HF adsorbate on Si-terminated Mo3Si(110) bearing 17.7 F atoms nm⁻², lateral cell area: 1.35 nm² by rev-vdW-DF2 (remark: the surface itself rearranges) => F-H bond length of the adsorbed species 0.94 angstrom